crystal & symmetry & method & result \\
\hline
cubic Ag$_{7}$Te & Fm$\bar{3}$m, #225 & r²SCAN & plasma energy ħω_p 5.22 eV; √⟨v_F²⟩ 10.0 ×10⁵ m/s; product of resistivity and mean free path 19.0 ×10⁻¹⁶ Ω m² \\
rhombohedral KAgPb$_{2}$I$_{6}$ & R3, #146 & r²SCAN+rVV10 & Ag–I nearest-neighbor distance 3.04 Å; Pb–I nearest-neighbor distance 3.16 Å; K–I nearest-neighbor distance 3.36 Å \\